First-principles data

Crystal, Symmetry, Theory, Result
Ba4Pd3, R-3m, r²SCAN, mean atoms-in-molecules (AIM) charge on Ba 1.08 e; mean atoms-in-molecules (AIM) charge on Pd -1.44 e
cubic Al6Cd4PoO12, I-43m, r²SCAN, mean atoms-in-molecules (AIM) charge on Cd 1.14 e; mean atoms-in-molecules (AIM) charge on Al 2.57 e; mean atoms-in-molecules (AIM) charge on Po -0.51 e; mean atoms-in-molecules (AIM) charge on O -1.62 e
La2Pt4ZnAl3, P-4m2, r²SCAN, mean atoms-in-molecules (AIM) charge on La 1.65 e; mean atoms-in-molecules (AIM) charge on Pt -2.25 e; mean atoms-in-molecules (AIM) charge on Zn 0.29 e; mean atoms-in-molecules (AIM) charge on Al 1.81 e
YMnIrSi2, I-4m2, r²SCAN, mean atoms-in-molecules (AIM) charge on Y 1.72 e; mean atoms-in-molecules (AIM) charge on Mn 0.53 e; mean atoms-in-molecules (AIM) charge on Ir -1.82 e; mean atoms-in-molecules (AIM) charge on Si -0.22 e
rhombohedral Sc8CTe4S3, R-3m, r²SCAN, mean atoms-in-molecules (AIM) charge on Sc 1.59 e; mean atoms-in-molecules (AIM) charge on C -2.46 e; mean atoms-in-molecules (AIM) charge on Te -1.30 e; mean atoms-in-molecules (AIM) charge on S -1.69 e
Ta4Nb3Rh, P4/mmm, r²SCAN, mean atoms-in-molecules (AIM) charge on Ta 0.23 e; mean atoms-in-molecules (AIM) charge on Nb 0.13 e; mean atoms-in-molecules (AIM) charge on Rh -1.32 e
CaMnO2, P21/m, r²SCAN+U, mean atoms-in-molecules (AIM) charge on Ca 1.51 e; mean atoms-in-molecules (AIM) charge on Mn 1.47 e; mean atoms-in-molecules (AIM) charge on O -1.49 e
orthorhombic intermetallic La2Pt5Ga3, Ibam, r²SCAN, mean atoms-in-molecules (AIM) charge on La 1.69 e; mean atoms-in-molecules (AIM) charge on Pt -0.97 e; mean atoms-in-molecules (AIM) charge on Ga 0.50 e
orthorhombic scandium niobium ruthenium boride ScNb2Ru5B2, Cmmm, r²SCAN, mean atoms-in-molecules (AIM) charge on Sc 1.61 e; mean atoms-in-molecules (AIM) charge on Nb 1.30 e; mean atoms-in-molecules (AIM) charge on Ru -0.72 e; mean atoms-in-molecules (AIM) charge on B -0.30 e
orthorhombic magnesium iron fluoride MgFe2F6, Pnnm, r²SCAN+U, mean atoms-in-molecules (AIM) charge on Mg 1.79 e; mean atoms-in-molecules (AIM) charge on Fe 1.61 e; mean atoms-in-molecules (AIM) charge on F -0.83 e
tetragonal intermetallic MgCrRu2, P4/mmm, r²SCAN, mean atoms-in-molecules (AIM) charge on Mg 1.57 e; mean atoms-in-molecules (AIM) charge on Cr 0.84 e; mean atoms-in-molecules (AIM) charge on Ru -1.21 e
C24H12Cl4N4O2S8, P-1, r²SCAN+rVV10, mean atoms-in-molecules (AIM) charge on C 0.15 e; mean atoms-in-molecules (AIM) charge on H 0.21 e; mean atoms-in-molecules (AIM) charge on O -1.22 e; mean atoms-in-molecules (AIM) charge on N -1.30 e; mean atoms-in-molecules (AIM) charge on S 0.31 e; mean atoms-in-molecules (AIM) charge on Cl -0.23 e
tetragonal intermetallic YSc2Mg5, I4/mmm, r²SCAN, mean atoms-in-molecules (AIM) charge on Y 0.88 e; mean atoms-in-molecules (AIM) charge on Sc 0.89 e; mean atoms-in-molecules (AIM) charge on Mg -0.53 e
monoclinic strontium copper scandium telluride SrCuScTe3, P21/m, r²SCAN+rVV10, mean atoms-in-molecules (AIM) charge on Sr 1.47 e; mean atoms-in-molecules (AIM) charge on Cu 0.15 e; mean atoms-in-molecules (AIM) charge on Sc 1.70 e; mean atoms-in-molecules (AIM) charge on Te -1.11 e
Bi3PoCl7, P3m1, r²SCAN+rVV10, mean atoms-in-molecules (AIM) charge on Bi 1.47 e; mean atoms-in-molecules (AIM) charge on Po -0.19 e; mean atoms-in-molecules (AIM) charge on Cl -0.60 e
TiVNi, P4/nmm, r²SCAN, mean atoms-in-molecules (AIM) charge on Ti 1.19 e; mean atoms-in-molecules (AIM) charge on V -0.24 e; mean atoms-in-molecules (AIM) charge on Ni -0.95 e